Calculated properties

pyrite-type PtP2
functional: r²SCAN
electronic permittivity: 17.2
ionic permittivity: 2.73
refractive index: 4.15
birefringence: 0.000
reflectance below the gap: 0.374
electronic polarisability: 9.46 Å³ per formula unit

In2TiO5 (space group Pnma)
functional: r²SCAN
electronic permittivity: 4.98
ionic permittivity: 17.9
refractive index: 2.23
birefringence: 0.127
reflectance below the gap: 0.145
electronic polarisability: 13.0 Å³ per formula unit